We ran DFT-HSE06 on CuHg2AlSe4 (space group I-4) and found that its computed Eg^dir is 0.86 eV, its computed Eg^SOC is 0.78 eV, its ρ_calc is 6.61 g/cc and its decomposition energy ΔEd (compound minus competing phases) is 5 meV per atom.
We ran DFT-r2SCAN on Li4MgSi (space group P-3m1) and found that its total magnetic moment per atom is 0.00 μB per atom.
We ran DD-RSH-CAM with spin-orbit coupling on Ga11Si36C36SbN12 (space group Cm) and found that its computed bandgap energy is 1.51 eV.
When MoCr47C48 (space group P-62m) is calculated with DFT-r2SCAN, the formation energy per atom is 0.09 eV atom⁻¹.
We ran r2SCAN+rVV10 on Ag2HgSiSe3S (space group Cm) and found that its atomic volume is 24.2 Å³/atom.
We ran DFT-r2SCAN on BiScO3 (space group R3c) and found that its depth of the in-gap state of the self-trapped hole is 1.32 eV and its self-trapping energy of the hole polaron is 0.554 eV.
We ran a fit to the RPA's screening (on r2SCAN's bands) on cubic perovskite BaZrO3 and found that its screening wave vector is 1.42 Å⁻¹.
When Y2Cu2Zn (space group Immm) is calculated with r2SCAN+rVV10 (remark: the magnetic order is undecided), the total magnetic moment per atom is 0.07 μB per atom.